Computed values

crystal & space group & functional & shear modulus [GPa] & Young's modulus [GPa] \\
\hline
Cr$_2$Co$_4$O$_9$ & P$\bar{3}$c1, trigonal & DFT (r2SCAN) & 147 & 372 \\
InRhMg & P4$_2$/mmc, tetragonal & DFT (r2SCAN) & 50 & 128 \\